Crystal  Space group  System  Theory  Remark  Result
TiIn  Pnma  -  r2SCAN  -  density 7.044 g cm⁻³; average distance from each atom to its closest neighbor 2.853 Å; a-axis length 5.503 Å; b-axis length 4.852 Å; unit-cell parameter c 5.745 Å; ⟨d⟩ from the In site to its 2 NNs 2.863 Å
Se4O9  R-3  -3% biaxial strain in the (0001) plane, other dimensions held  rVV10  without LO-TO splitting  highest optical phonon frequency at Γ 705 cm-1
Sr4In6O12Te  I-43m  -  PBEsol  -  refractive index difference ne − no 0.000
HfZrSn2S8  C2/m  -  optB86b-vdW  doubtful: it includes the strain energy of another functional's geometry  mixing energy relative to ZrSnS4 and HfSnS4 in the P2/m structure 0.201 meV per atom
CdTiWO6  P312  -  r2SCAN+rVV10  -  V/N 11.9 Å3/atom
SrRuO3  I4/mcm  +1% biaxial strain in the (110) plane  PET-OMat-S (machine-learned potential)  -  elastic strain energy 2.470 meV per atom; mean biaxial stress (tension positive) 3.093 GPa
SnPb3Se3Te  R3m  -  GFN1-xTB (tight binding)  without LO-TO splitting  highest optical phonon frequency at Γ 196 cm-1
GaAl3SbAs3  P3m1  -  GFN1-xTB (tight binding)  -  V/N 23.2 Å3/atom
SiBiSe3  R-3  -  PET-OMat-S+D3(BJ) (machine-learned potential)  -  formation energy from the elements -0.40 eV atom⁻¹
BaSr2MgO  P4/mmm  -  LAK  -  density of states N(E) averaged over approximately EF ± 0.4 eV 0.614 states/eV per atom
beta-TeO3  -  -4.5% biaxial strain in the (11-20) plane  r2SCAN  -  total (electronic + ionic) dielectric constant 12.2
Cd2NH  R-3m  -  PET-OMAD-S (machine-learned potential)  -  formation energy from the elements 0.53 eV atom⁻¹